Calculations on As incorporated on the P sublattice (site 5 of 5) in B₂Ga₂InP₅ (space group R3m, rhombohedral) (1 in 15) with DFT (PBEsol) yield an energy of substitution of 0.64 eV.
With hybrid DFT (HSE06), we obtain for Ce incorporated on the La sublattice (19-fold site) in La₂O₉SiTi₂ (space group C2/m, monoclinic) (1 in 4) (remark: doubtful: it includes the strain energy of another functional's geometry) an energy of substitution of -0.44 eV.
With DFT (PBEsol), we obtain for Mg substituting for In (site 2 of 4) in In4Al4P3As5 (space group Cm) (1 in 8) an energy of substitution of 0.02 eV.
With DFT (PBEsol), we obtain for H incorporated on the O sublattice (site 1 of 3) in K₂O₅S₂ (space group P2₁/m, monoclinic) (1 in 20) an energy of substitution of 3.68 eV.
Calculations on Al incorporated on the Ta sublattice in Si₂Ta (space group P3₁12, trigonal) (1 in 9) with DFT (PBEsol) yield an energy of substitution of 3.01 eV.
With PET-OMat-S (machine-learned potential), we obtain for Sn incorporated on the Ga sublattice (9-fold site) in Ag₆CaGa₄ (space group P6̄m2, hexagonal) (1 in 12) an energy of substitution of 0.33 eV.
With hybrid DFT (HSE06), we obtain for Ge incorporated on the In sublattice in In₂SnZr₅ (space group I4/mcm, tetragonal) (1 in 8) an energy of substitution of -1.75 eV.
With hybrid DFT (HSE06), we obtain for Sb incorporated on the S sublattice in BaLa₂S₄ (space group I4̄2d, tetragonal) (1 in 16) (remark: doubtful: it includes the strain energy of another functional's geometry) an energy of substitution of 3.51 eV.
With DFT (r2SCAN), we obtain for O incorporated on the N sublattice (site 3 of 3) in AsGa₂N (space group Pm, monoclinic) (1 in 6) an energy of substitution of -2.61 eV.
With optB88-vdW, we obtain for Ru incorporated on the Ir sublattice in rutile IrO₂ (1 in 8) (remark: doubtful: it includes the strain energy of another functional's geometry) an energy of substitution of -1.01 eV.
With MACE-MPA-0 (machine-learned potential), we obtain for Sb incorporated on the W sublattice in MnN₂W (space group P6₃/mmc, hexagonal) (1 in 8) an energy of substitution of 5.82 eV.
With PET-OMat-S (machine-learned potential), we obtain for a substitutional Au atom in hexagonal-diamond Ge (space group P6₃/mmc, hexagonal) (1 in 48) an energy of substitution of 0.96 eV.
With PET-OMat-S (machine-learned potential), we obtain for B incorporated on the C sublattice in CHfNZr (space group I4̄m2, tetragonal) (1 in 8) an energy of substitution of 0.83 eV.
Calculations on Cl incorporated on the O sublattice (next to 2 Ir) in pyrochlore Ir₂O₇Y₂ (1 in 28) with DFT (PBEsol) yield an energy of substitution of 2.69 eV.
Calculations on Cu incorporated on the Pd sublattice in GeLaPd₂ (space group Pnma, orthorhombic) (1 in 16) with DFT (PBEsol) yield an energy of substitution of 1.06 eV.
Calculations on Cs incorporated on the K sublattice (site 1 of 2) in KSe (space group P6̄2m, hexagonal) (1 in 18) with hybrid DFT (HSE06) (remark: doubtful: it includes the strain energy of another functional's geometry) yield an energy of substitution of 0.16 eV.
Calculations on Pb substituting for Bi in NaBiZr2O6 (space group R3) (1 in 4) with PET-OMat-S (machine-learned potential) yield an energy of substitution of 0.76 eV.
With hybrid DFT (HSE06), we obtain for Al incorporated on the Pd sublattice in L12 Pd₃V (1 in 24) (remark: doubtful: it includes the strain energy of another functional's geometry) an energy of substitution of -3.96 eV.
Calculations on Sb substituting for Ge (9-fold site) in Zr5Ge3 (space group Fmmm) (1 in 12) with MACE-MPA-0 (machine-learned potential) yield an energy of substitution of 0.70 eV.
Calculations on I incorporated on the Se sublattice (site 2 of 2) in Pt₃Se₄ (space group R3̄m, rhombohedral) (1 in 16) with DFT (LDA) (remark: doubtful: it includes the strain energy of another functional's geometry) yield an energy of substitution of 0.11 eV.
With DFT (r2SCAN), we obtain for Cl substituting for S in Sc2BiS (space group R-3m) (1 in 7) an energy of substitution of 1.34 eV.
With DFT (r2SCAN), we obtain for Si substituting for Ga (site 1 of 2) in AgAuGa2Se4 (space group I-4) (1 in 10) an energy of substitution of 1.74 eV.
With PET-OMat-S (machine-learned potential), we obtain for As incorporated on the Sb sublattice in AuNa₂Sb (space group Cmcm, orthorhombic) (1 in 8) an energy of substitution of -0.07 eV.
With DFT (LDA), we obtain for Cd substituting for Al in LaNiAl (space group P21/c) (1 in 8) (remark: doubtful: it includes the strain energy of another functional's geometry) an energy of substitution of 0.75 eV.